DFT results

Calculations on B1 La1 S3 (Pna21) with r2SCAN yield a lattice contribution to the thermal conductivity at 300 K, maximized over direction (Boltzmann equation, r2SCAN functional) of 2.15 W/m·K.